Computed values

Task: estimate the r2SCAN result for a Zn atom (bonded to 4 O; 3.94 Å from the defect) at an O vacancy holding two H (charge +2; as one H on metal and a hydroxyl; the missing O was bonded to 3 In; nearest metals In at 1.9 Å, In at 2.3 Å, In at 2.7 Å, Zn at 3.3 Å and Zn at 3.4 Å) in a-In-Zn-O (cation ratio In:Zn = 1:1) (remark: not checked against measurements; a learned potential made the glass; includes a lasting rearrangement of the glass; without the cell's charged background, about 0.2 eV higher per unit of positive charge; with the core hole its sign may differ).
Answer: Zn 1s binding energy shift in the initial-state approximation, relative to the Zn mean in the pristine film 0.06 eV and defect-induced initial-state shift in the Zn 1s binding energy of the same atom -0.39 eV

Task: estimate the r2SCAN result for a Zn atom (bonded to 4 O; 3.25 Å from the defect) at interstitial H (charge -1; as a hydroxyl; nearest metals Zn at 2.5 Å, Zn at 2.6 Å, Zn at 2.7 Å, Zn at 2.7 Å and Zn at 2.8 Å) in a-In-Zn-O (cation ratio In:Zn = 1:3) (remark: not checked against measurements; a learned potential made the glass; it may ionize in a larger cell; metals trap two of the electrons, and in HSE06 such forms are almost never as stable as charge +1; includes a lasting rearrangement of the glass; without the cell's charged background, about 0.2 eV higher per unit of positive charge; with the core hole its sign may differ).
Answer: Zn 1s binding energy shift in the initial-state approximation, relative to the Zn mean in the pristine film 0.28 eV and defect-induced initial-state shift in the Zn 1s binding energy of the same atom 0.11 eV

Q: What does r2SCAN give for a Zn atom (bonded to 5 O; 3.19 Å from the defect) at interstitial H (charge -1; as a hydroxyl; nearest metals Zn at 2.5 Å, In at 2.8 Å, In at 3.0 Å, In at 3.1 Å and Zn at 3.2 Å) in amorphous 2:1:2 indium-gallium-zinc oxide (remark: not checked against measurements; a learned potential made the glass; metals trap two of the electrons, and in HSE06 such forms are almost never as stable as charge +1; without the cell's charged background, about 0.2 eV higher per unit of positive charge; with the core hole its sign may differ)?
A: The Zn 1s binding energy shift in the initial-state approximation, relative to the Zn mean in the pristine film is -0.27 eV and the defect-induced initial-state shift in the Zn 1s binding energy of the same atom is 0.00 eV.

Q: What does r2SCAN give for a Zn atom (bonded to 4 O; to 5 O without the defect; 2.66 Å from the defect) at an O vacancy (charge +2; the missing O was bonded to 1 Ga and 3 Zn; nearest metals Zn at 2.1 Å, Ga at 2.3 Å, Zn at 2.5 Å, Zn at 2.7 Å and Zn at 2.9 Å) in amorphous Ga-Zn oxide (Ga:Zn = 1:2) (remark: not checked against measurements; a learned potential made the glass; includes a lasting rearrangement of the glass; without the cell's charged background, about 0.2 eV higher per unit of positive charge; with the core hole its sign may differ)?
A: The Zn 1s binding energy shift in the initial-state approximation, relative to the Zn mean in the pristine film is 0.44 eV and the defect-induced initial-state shift in the Zn 1s binding energy of the same atom is 0.56 eV.

Q: What does r2SCAN give for a Zn atom (bonded to 4 O; to 5 O without the defect; 3.76 Å from the defect) at interstitial H (charge -1; as a hydroxyl; nearest metals In at 2.4 Å, Ga at 2.5 Å, Ga at 2.7 Å, In at 2.8 Å and In at 2.8 Å) in amorphous 1:4:1 indium-gallium-zinc oxide (remark: not checked against measurements; a learned potential made the glass; metals trap two of the electrons, and in HSE06 such forms are almost never as stable as charge +1; includes a lasting rearrangement of the glass; without the cell's charged background, about 0.2 eV higher per unit of positive charge; with the core hole its sign may differ)?
A: The Zn 1s binding energy shift in the initial-state approximation, relative to the Zn mean in the pristine film is -0.18 eV and the defect-induced initial-state shift in the Zn 1s binding energy of the same atom is -0.20 eV.

Task: estimate the r2SCAN result for a Zn atom (bonded to 4 O; 2.93 Å from the defect) at interstitial H (charge +1; as a hydroxyl; nearest metals In at 2.4 Å, Zn at 2.4 Å, Zn at 2.5 Å, Zn at 2.6 Å and Zn at 2.7 Å) in amorphous 2:1:3 indium-gallium-zinc oxide (remark: not checked against measurements; a learned potential made the glass; without the cell's charged background, about 0.2 eV higher per unit of positive charge; with the core hole its sign may differ).
Answer: Zn 1s binding energy shift in the initial-state approximation, relative to the Zn mean in the pristine film 0.40 eV and defect-induced initial-state shift in the Zn 1s binding energy of the same atom -0.03 eV

Task: estimate the r2SCAN result for a Zn atom (bonded to 4 O; 3.30 Å from the defect) (the lower in shift of 2 such) at an O vacancy holding one H (charge -1; as H on metal; the missing O was bonded to 1 Ga and 3 Zn; nearest metals Ga at 1.6 Å, Zn at 1.7 Å, Zn at 2.1 Å, Zn at 2.2 Å and Zn at 3.0 Å) in a-Ga-Zn-O (cation ratio Ga:Zn = 1:5) (remark: not checked against measurements; a learned potential made the glass; it may ionize in a larger cell; metals trap two of the electrons, and in HSE06 such forms are almost never as stable as charge +1; without the cell's charged background, about 0.2 eV higher per unit of positive charge; with the core hole its sign may differ).
Answer: Zn 1s binding energy shift in the initial-state approximation, relative to the Zn mean in the pristine film -0.59 eV and defect-induced initial-state shift in the Zn 1s binding energy of the same atom -0.23 eV

Q: What does r2SCAN give for a Zn atom (bonded to 4 O; 3.00 Å from the defect) at an O vacancy (charge +2; the missing O was bonded to 2 In and 2 Zn; nearest metals In at 2.1 Å, Zn at 2.4 Å, In at 2.6 Å, Zn at 2.8 Å and Zn at 2.8 Å) in amorphous In-Ga-Zn oxide (In:Ga:Zn = 5:1:3) (remark: not checked against measurements; a learned potential made the glass; includes a lasting rearrangement of the glass; without the cell's charged background, about 0.2 eV higher per unit of positive charge; with the core hole its sign may differ)?
A: The Zn 1s binding energy shift in the initial-state approximation, relative to the Zn mean in the pristine film is -0.16 eV and the defect-induced initial-state shift in the Zn 1s binding energy of the same atom is -0.04 eV.

Task: estimate the r2SCAN result for a Zn atom (bonded to 5 O; to 4 O without the defect; 3.07 Å from the defect) at an O vacancy with one H 4.1 Å away (charge -1; as H on metal; the missing O was bonded to 3 In and 1 Ga; the metals nearest to the vacant site are In at 1.6 Å, In at 1.7 Å, In at 2.5 Å, In at 3.3 Å and In at 3.4 Å) in amorphous 4:1:1 indium-gallium-zinc oxide (remark: not checked against measurements; a learned potential made the glass; it may ionize in a larger cell; metals trap two of the electrons, and in HSE06 such forms are almost never as stable as charge +1; without the cell's charged background, about 0.2 eV higher per unit of positive charge; with the core hole its sign may differ).
Answer: Zn 1s binding energy shift in the initial-state approximation, relative to the Zn mean in the pristine film -0.47 eV and defect-induced initial-state shift in the Zn 1s binding energy of the same atom -0.37 eV

Q: What does r2SCAN give for a Zn atom (bonded to 4 O; 2.74 Å from the defect) at interstitial H (charge -1; as H on metal; nearest metals In at 1.9 Å, In at 2.1 Å, Zn at 2.7 Å, Zn at 2.9 Å and In at 3.1 Å) in amorphous In-Ga-Zn oxide (In:Ga:Zn = 5:1:6) (remark: not checked against measurements; a learned potential made the glass; usually not the lowest form at this charge; without the cell's charged background, about 0.2 eV higher per unit of positive charge; with the core hole its sign may differ)?
A: The Zn 1s binding energy shift in the initial-state approximation, relative to the Zn mean in the pristine film is 0.07 eV and the defect-induced initial-state shift in the Zn 1s binding energy of the same atom is 0.16 eV.

Task: estimate the r2SCAN result for a Zn atom (with a share of the trapped electrons; neighbours O at 1.94, 1.97 and 2.07 Å; nearest metal Zn at 2.51 Å; 1.54 Å from the defect) at an O vacancy (charge 0; the missing O was bonded to 2 In and 2 Zn; nearest metals Zn at 1.5 Å, Zn at 1.6 Å, In at 2.3 Å, In at 2.6 Å and Zn at 2.9 Å) in amorphous In-Zn oxide (In:Zn = 1:2) (remark: not checked against measurements; a learned potential made the glass; with the core hole its sign may differ).
Answer: Zn 1s binding energy shift in the initial-state approximation, relative to the Zn mean in the pristine film 1.04 eV and defect-induced initial-state shift in the Zn 1s binding energy of the same atom 0.76 eV

Q: What does r2SCAN give for a Zn atom (neighbours O at 1.92, 1.96, 2.06 and 2.09 Å; nearest metal Zn at 2.95 Å; 2.49 Å from the defect) at interstitial H (charge +1; as a hydroxyl; nearest metals Zn at 2.4 Å, Zn at 2.4 Å, Zn at 2.5 Å, In at 2.7 Å and Zn at 2.8 Å) in amorphous In-Ga-Zn oxide (In:Ga:Zn = 1:1:2) (remark: not checked against measurements; a learned potential made the glass; includes a lasting rearrangement of the glass; without the cell's charged background, about 0.2 eV higher per unit of positive charge; with the core hole its sign may differ)?
A: The Zn 1s binding energy shift in the initial-state approximation, relative to the Zn mean in the pristine film is 0.12 eV and the defect-induced initial-state shift in the Zn 1s binding energy of the same atom is -0.69 eV.